Calculated properties

## bare Ru(0001) surface, reaction [C5H14NSi]* + Hf(OiPr)4 → OiPr* + [C5H14NSi]Hf(OiPr)3* (Hf(OiPr)4 = tetraisopropoxohafnium) at a full inhibitor layer of (dimethylamino)trimethylsilane (bound by SiMe3(NMe2) → SiC5H14N* + ½ H2; 1.9 per nm²), slab cell with a surface area of 1.57 nm²
r2SCAN+rVV10 results
remark: an unconfirmed saddle
d_TS(Hf–N), reacting atoms: 2.34 Å
d_TS(Hf–O), reacting atoms: 3.15 Å
d_TS(O–Ru), reacting atoms: 2.22 Å

## bare Cu(111) surface, reaction Hf(NMe2)4 → Hf(NMe2)3* + NMe2* (Hf(NMe2)4 = tetrakis(dimethylamido)hafnium) at a full inhibitor layer of iodoethane (bound by EtI → C2H5* + I*; 2.7 per nm²), less one molecule per cell,, slab cell with a surface area of 1.48 nm²
r2SCAN+rVV10 results
remark: the inhibitors move aside, over an unknown barrier
d_TS(Hf–N), reacting atoms: 3.00 Å
d_TS(Hf–Cu), reacting atoms: 3.08 Å
d_TS(N–Cu), reacting atoms: 2.04 Å

## a-Si3N4 slab terminated by NH2 (4.3 nm⁻²) and NH (4.3 nm⁻²), reaction N-H* + HfCl4 → N-HfCl3* + HCl at a full inhibitor layer of dichlorodimethylsilane (bound by SiMe2Cl2 + H* → SiC2H6Cl* + HCl; 2.6 per nm²), slab cell with a surface area of 1.16 nm²
r2SCAN+rVV10 results
remark: one patch of a glass that a learned potential made; the slab has a lower form
d_TS(Hf–N), reacting atoms: 2.16 Å
d_TS(N–H), reacting atoms: 1.43 Å
d_TS(Hf–Cl), reacting atoms: 3.41 Å
d_TS(H–Cl), reacting atoms: 1.50 Å

## bare W(110), reaction Hf(NMe2)4 → Hf(NMe2)3* + NMe2* (Hf(NMe2)4 = tetrakis(dimethylamido)hafnium) at a full inhibitor layer of butanethiol (bound by BuSH → C4H9* + S* + ½ H2; 2.7 per nm²), 1.48 nm² cell
r2SCAN+rVV10 results
remark: the inhibitors move aside, over an unknown barrier
d_TS(Hf–N), reacting atoms: 3.12 Å
d_TS(N–W), reacting atoms: 2.10 Å